{"compound": "Ba(ClO₃)₂·H₂O", "space_group": "C2/c", "system": "nitrogen-for-oxygen substitution (N_{O}), 8f (0.12, 0.36, 0.12)", "method": "HSE06 hybrid DFT", "transition level above valence band (+1/0) [eV]": 1.25, "transition level below conduction band (+1/0) [eV]": 5.85, "transition level above valence band (0/-1) [eV]": 2.98, "transition level below conduction band (0/-1) [eV]": 4.12}
{"compound": "CsTeSe₃", "space_group": "P2₁/c", "system": "hydrogen at an interstitial site (Hᵢ)", "method": "r2SCAN+rVV10 with HSE06 band edges", "remark": "further charges may be stable", "transition level above valence band (+1/-1) [eV]": 0.31, "transition level below conduction band (+1/-1) [eV]": 0.99}
{"compound": "scheelite-type barium molybdate", "system": "missing oxygen atom (v_{O})", "method": "r2SCAN with HSE06 band edges", "remark": "further charges may be stable", "transition level above valence band (+2/0) [eV]": 3.57, "transition level below conduction band (+2/0) [eV]": 2.01, "transition level above valence band (0/-1) [eV]": 5.34, "transition level below conduction band (0/-1) [eV]": 0.24}
{"compound": "lithium tantalate (LiTaO₃)", "space_group": "Pnma", "system": "native tantalum interstitial (Taᵢ)", "method": "HSE06 hybrid DFT", "remark": "From another starting structure this defect rearranged the whole cell, so a lower form exists, its energies are upper limits, and its levels may be wrong", "transition level above valence band (+5/+4) [eV]": 3.26, "transition level below conduction band (+5/+4) [eV]": 0.98, "transition level above valence band (+2/+1) [eV]": 3.39, "transition level below conduction band (+2/+1) [eV]": 0.85}
{"compound": "chalcopyrite MgSiAs2", "space_group": "I-42d", "system": "As vacancy", "method": "HSE06 hybrid DFT", "transition level above valence band (0/-1) [eV]": 1.01, "transition level below conduction band (0/-1) [eV]": 0.79}
{"compound": "RbGaCr₂O₈ (rubidium gallium chromium oxide)", "space_group": "C2/m", "system": "missing chromium atom (v_{Cr})", "method": "DD-RSH-CAM", "transition level above valence band (+2/+1) [eV]": 1.44, "transition level below conduction band (+2/+1) [eV]": 4.42, "transition level above valence band (+1/0) [eV]": 4.34, "transition level below conduction band (+1/0) [eV]": 1.52, "transition level above valence band (0/-1) [eV]": 4.40, "transition level below conduction band (0/-1) [eV]": 1.45}
{"compound": "lanthanum diselenide (LaSe₂)", "space_group": "P2₁/c", "system": "iodine-for-selenium substitution (I_{Se}), at (0.5, 0.68, 0.38) on a 4e lattice site", "method": "HSE06 hybrid DFT", "remark": "further charges may be stable", "transition level above valence band (+1/0) [eV]": 0.68, "transition level below conduction band (+1/0) [eV]": 0.00}
{"compound": "HZO (HfZrO₄)", "space_group": "Pc", "system": "tungsten-for-hafnium substitution next to a fluorine-for-oxygen substitution (W_{Hf}–F_{O}), chemically ordered alloy", "method": "r2SCAN meta-GGA", "remark": "some electrons of F_O–W_Hf(-2) may be the host's own; some electrons of F_O–W_Hf(-5) may be the host's own; F_O–W_Hf(-5) may not be converged", "transition level above valence band (-2/-5) [eV]": 4.40}
{"compound": "α-alumina", "space_group": "R3̄c", "system": "copper at an interstitial site next to a lanthanum-for-aluminum substitution (Cuᵢ–La_{Al})", "method": "PBE0", "remark": "the host may rearrange around La_Al–Cu_i(-1)", "transition level above valence band (+1/-1) [eV]": 7.41}
{"compound": "brannerite-type CdV2O6", "space_group": "C2/m", "system": "V vacancy", "method": "HSE06 hybrid DFT", "transition level above valence band (+1/0) [eV]": 0.99, "transition level below conduction band (+1/0) [eV]": 2.69, "transition level above valence band (0/-1) [eV]": 1.52, "transition level below conduction band (0/-1) [eV]": 2.17, "transition level above valence band (-1/-2) [eV]": 2.59, "transition level below conduction band (-1/-2) [eV]": 1.09}
{"compound": "Ca₃AsCl₃", "space_group": "Pm3̄m", "system": "lithium-for-calcium substitution (Li_{Ca})", "method": "r2SCAN+rVV10 with HSE06 band edges", "remark": "further charges may be stable", "transition level above valence band (0/-1) [eV]": 0.58, "transition level below conduction band (0/-1) [eV]": 2.15}
{"compound": "defect chalcopyrite zinc aluminum telluride", "system": "nitrogen-for-tellurium substitution (N_{Te})", "method": "r2SCAN+rVV10 with HSE06 band edges", "remark": "further charges may be stable", "transition level above valence band (0/-1) [eV]": 0.47, "transition level below conduction band (0/-1) [eV]": 1.98}
{"compound": "calcite-type scandium borate", "space_group": "R3̄c", "system": "zirconium-for-scandium substitution (Zr_{Sc})", "method": "r2SCAN with HSE06 band edges", "transition level above valence band (+1/0) [eV]": 5.32, "transition level below conduction band (+1/0) [eV]": 0.98}
{"compound": "carbon (C)", "space_group": "Fd3̄m", "system": "platinum substitutional (Pt_{C})", "method": "r2SCAN with HSE06 band edges", "transition level above valence band (+2/+1) [eV]": 1.39, "transition level below conduction band (+2/+1) [eV]": 3.92, "transition level above valence band (+1/0) [eV]": 2.64, "transition level below conduction band (+1/0) [eV]": 2.66, "transition level above valence band (0/-1) [eV]": 4.02, "transition level below conduction band (0/-1) [eV]": 1.28}
{"compound": "Mg₅SeS₄", "space_group": "I4/mmm", "system": "sulfur on the selenium site (S_{Se})", "method": "r2SCAN with HSE06 band edges", "remark": "Its formation energy is below zero at every Fermi level, so either the crystal takes up this defect in bulk, or a competing phase that would limit it isn't listed", "transition level above valence band (+1/0) [eV]": 0.09, "transition level below conduction band (+1/0) [eV]": 3.43}
{"compound": "Na₁₄Mg₂Te₉ (sodium magnesium telluride)", "space_group": "P3̄", "system": "lithium-for-magnesium substitution (Li_{Mg})", "method": "r2SCAN+rVV10 with HSE06 band edges", "remark": "further charges may be stable", "transition level above valence band (0/-1) [eV]": 1.09, "transition level below conduction band (0/-1) [eV]": 1.94}
{"compound": "HgBeS₂ (mercury beryllium sulfide)", "space_group": "Pna2₁", "system": "fluorine-for-sulfur substitution (F_{S}), Wyckoff site 4a, x = 0.11, y = 0.16, z = 0.6", "method": "HSE06 hybrid DFT", "transition level above valence band (+1/-1) [eV]": 1.80, "transition level below conduction band (+1/-1) [eV]": 0.78}
{"compound": "AuAlTe₂ (gold aluminum telluride)", "space_group": "Ibam", "system": "missing aluminum atom (v_{Al})", "method": "r2SCAN+rVV10 with HSE06 band edges", "transition level above valence band (+1/0) [eV]": 0.20, "transition level below conduction band (+1/0) [eV]": 1.21, "transition level above valence band (0/-1) [eV]": 0.47, "transition level below conduction band (0/-1) [eV]": 0.93, "transition level above valence band (-1/-2) [eV]": 1.18, "transition level below conduction band (-1/-2) [eV]": 0.23}
{"compound": "InGa₇O₁₂ (indium gallium oxide)", "space_group": "P1̄", "system": "missing gallium atom (v_{Ga}), on the 2i (0.16, 0.67, 0.05) site", "method": "r2SCAN with HSE06 band edges", "transition level above valence band (-2/-3) [eV]": 2.36, "transition level below conduction band (-2/-3) [eV]": 1.58}
{"compound": "AgZnGaS₃ (silver zinc gallium sulfide)", "space_group": "Cm", "system": "hydrogen at an interstitial site (Hᵢ)", "method": "HSE06 hybrid DFT", "transition level above valence band (+1/-1) [eV]": 1.68, "transition level below conduction band (+1/-1) [eV]": 0.26}
{"compound": "cadmium germanium nitride (CdGeN₂)", "space_group": "I4̄2d", "system": "aluminum-for-germanium substitution (Al_{Ge})", "method": "r2SCAN with HSE06 band edges", "remark": "further charges may be stable", "transition level above valence band (0/-1) [eV]": 0.40, "transition level below conduction band (0/-1) [eV]": 1.62}
{"compound": "M'-type lutetium tantalate", "system": "manganese-for-tantalum substitution (Mn_{Ta})", "method": "r2SCAN with HSE06 band edges", "remark": "further charges may be stable", "transition level above valence band (+1/0) [eV]": 1.10, "transition level below conduction band (+1/0) [eV]": 4.65, "transition level above valence band (0/-1) [eV]": 1.84, "transition level below conduction band (0/-1) [eV]": 3.91, "transition level above valence band (-1/-2) [eV]": 3.50, "transition level below conduction band (-1/-2) [eV]": 2.25}
{"compound": "m-zirconia", "system": "missing oxygen atom next to a germanium-for-zirconium substitution (v_{O}–Ge_{Zr})", "method": "HSE06 hybrid DFT", "transition level above valence band (+2/0) [eV]": 3.06, "transition level below conduction band (+2/0) [eV]": 2.15, "transition level above valence band (0/-1) [eV]": 4.18, "transition level below conduction band (0/-1) [eV]": 1.03, "transition level above valence band (-1/-2) [eV]": 4.58, "transition level below conduction band (-1/-2) [eV]": 0.63}
{"compound": "Zn₃TeS₂", "space_group": "Cc", "system": "aluminum-for-zinc substitution (Al_{Zn}), Wyckoff site 4a, x = 0, y = 0.08, z = 0", "method": "r2SCAN with HSE06 band edges", "remark": "further charges may be stable", "transition level above valence band (+1/-1) [eV]": 2.55, "transition level below conduction band (+1/-1) [eV]": 0.03}
{"compound": "Al₂SiTe", "space_group": "I4̄2d", "system": "magnesium-for-aluminum substitution (Mg_{Al})", "method": "HSE06 hybrid DFT", "remark": "further charges may be stable", "transition level above valence band (0/-1) [eV]": 0.52, "transition level below conduction band (0/-1) [eV]": 1.07}
{"compound": "bismuth diselenide (BiSe₂)", "space_group": "C2/m", "system": "nitrogen-for-selenium substitution (N_{Se}), on the 4i (0.42, 0, 0.04) site", "method": "r2SCAN+rVV10 with HSE06 band edges", "transition level above valence band (+3/+2) [eV]": 0.14, "transition level below conduction band (+3/+2) [eV]": 0.65, "transition level above valence band (+2/+1) [eV]": 0.20, "transition level below conduction band (+2/+1) [eV]": 0.60, "transition level above valence band (+1/0) [eV]": 0.25, "transition level below conduction band (+1/0) [eV]": 0.54}
{"compound": "Tb₃CuSnS₇ (terbium copper tin sulfide)", "space_group": "P6₃", "system": "fluorine-for-sulfur substitution (F_{S}), Wyckoff position 6c at (0.12, 0.26, 0.58)", "method": "HSE06 hybrid DFT", "remark": "4f levels left out", "transition level above valence band (+1/-1) [eV]": 2.00, "transition level below conduction band (+1/-1) [eV]": 0.56}
{"compound": "MgZn₃S₄ (magnesium zinc sulfide)", "space_group": "P4̄3m", "system": "missing sulfur atom (v_{S})", "method": "DD-RSH-CAM", "transition level above valence band (+2/0) [eV]": 2.30, "transition level below conduction band (+2/0) [eV]": 2.07, "transition level above valence band (0/-1) [eV]": 3.85, "transition level below conduction band (0/-1) [eV]": 0.52, "transition level above valence band (-1/-2) [eV]": 4.18, "transition level below conduction band (-1/-2) [eV]": 0.18}
{"compound": "Mg2NbN3", "space_group": "C2/c", "system": "N vacancy, site 8f at 0.16 0.43 0.07", "method": "DD-RSH-CAM", "remark": "further charges may be stable", "transition level above valence band (+3/+2) [eV]": 0.71, "transition level below conduction band (+3/+2) [eV]": 2.09, "transition level above valence band (+2/+1) [eV]": 1.22, "transition level below conduction band (+2/+1) [eV]": 1.58}
{"compound": "Ga₂SiS", "space_group": "I4̄2d", "system": "sulfur on the silicon site (S_{Si})", "method": "DD-RSH-CAM", "remark": "further charges may be stable", "transition level above valence band (+2/0) [eV]": 1.52, "transition level below conduction band (+2/0) [eV]": 0.60}
{"compound": "K3PaSn2S6", "space_group": "C2/m", "system": "W on Pa's site", "method": "HSE06 hybrid DFT", "transition level above valence band (+1/0) [eV]": 0.71, "transition level below conduction band (+1/0) [eV]": 1.35, "transition level above valence band (0/-1) [eV]": 0.96, "transition level below conduction band (0/-1) [eV]": 1.10, "transition level above valence band (-1/-2) [eV]": 1.27, "transition level below conduction band (-1/-2) [eV]": 0.79}
{"compound": "delafossite silver aluminate", "space_group": "R3̄m", "system": "magnesium-for-aluminum substitution (Mg_{Al})", "method": "HSE06 hybrid DFT", "transition level above valence band (0/-1) [eV]": 0.15, "transition level below conduction band (0/-1) [eV]": 2.65}